Computed values

Q: What does our DFT code (PBE, five facets) give for CuZn (B2) with Zn richness of 1?
A: The percentage of {100} facets is 9.60 %, the percentage of dominant facets is 54.2 %, the spread in electron work function (EWF) is 145 meV and the mean value of the surface stress is 1.14 N/m.

Q: What does our DFT code (PBE, five facets) give for TiW (B2) at W richness 0.2?
A: The percentage of {100} facets is 81.8 %, the average WF is 3.35 eV and the mean value of the surface stress is 0.489 N/m.

Task: estimate the Quantum ESPRESSO (PBE, unrelaxed) result for RhAl (B2) at Al richness 1.
Answer: percentage of {100} facets 24.6 % and average WF 4.48 eV

Task: estimate the PBE surface energies in the Wulff construction result for YZn (B2) at Zn richness 0.6.
Answer: percentage of {100} facets 16.2 %

Task: estimate the DFT code (PBE, five facets) result for TiN (B1) with N richness of 0.32.
Answer: percentage of {100} facets 100 %, average WF 2.87 eV, spread in electron work function (EWF) 0 meV and mean value of the surface stress 4.32 N/m

Q: What does PBE surface energies in the Wulff construction give for AuIn2 (C1) with In richness of 0.3?
A: The percentage of {100} facets is 0.000 %.

Q: What does PBE surface energies in the Wulff construction give for YAg (B2) with Ag richness of 1?
A: The percentage of {100} facets is 5.85 % and the percentage of dominant facets is 45.2 %.

Q: What does VASP (PBEsol) give for AuAl2 (C1) with Al richness of 0.9?
A: The percentage of {100} facets is 2.76 %, the percentage of dominant facets is 50.1 %, the spread in electron work function (EWF) is 198 meV and the mean value of the surface stress is 0.222 N/m.

Q: What does our DFT code (PBE, five facets) give for NbC (B1) with C richness of 0.6?
A: The percentage of {100} facets is 99.1 %, the average WF is 3.69 eV, the spread in electron work function (EWF) is 66 meV and the mean value of the surface stress is 3.77 N/m.

Q: What does PBE surface energies in the Wulff construction give for NiAl (B2) with Al richness of 1?
A: The percentage of {100} facets is 2.36 %.

Q: What does our DFT code (PBE, five facets) give for Pd3Y (L12) at Y richness 0.345?
A: The percentage of {100} facets is 20.0 %, the spread in electron work function (EWF) is 329 meV and the mean value of the surface stress is 0.901 N/m.

Q: What does our DFT code (PBE, five facets) give for ZrN (B1) with N richness of 0.5?
A: The percentage of {100} facets is 98.2 %, the average WF is 2.40 eV and the mean value of the surface stress is 3.48 N/m.

Q: What does VASP (PBEsol) give for L1_2 Rh3Sc at Sc richness 0.2?
A: The percentage of {100} facets is 17.3 %, the percentage of dominant facets is 50.9 %, the average WF is 4.08 eV and the mean value of the surface stress is 1.75 N/m.

Q: What does our DFT code (PBE, five facets) give for L1_2 Al3Y at Y richness 0.2?
A: The percentage of {100} facets is 24.3 %, the percentage of dominant facets is 32.0 %, the average WF is 3.84 eV and the mean value of the surface stress is 0.859 N/m.